DFT results

Formula & System & Theory & Remark & Initial-state In 1s core-level binding energy shift relative to the In average in the defect-free film [eV] & In 1s BE shift (initial state only, same atom, defective minus pristine) [eV] \\
\hline
InGaZnO$_4$ (amorphous) & In atom (bonded to 6 O; 2.50 Å from the defect) at an O vacancy holding two H (charge +2; as one H on metal and a hydroxyl; the missing O was bonded to 2 Ga and 1 Zn; nearest metals Ga at 2.0 Å, Zn at 2.1 Å, Ga at 2.5 Å, Ga at 3.1 Å and In at 3.4 Å) & r2SCAN & not checked against measurements; a learned potential made the glass; without the cell's charged background, about 0.2 eV higher per unit of positive charge; with the core hole its sign may differ & 0.28 & 0.41 \\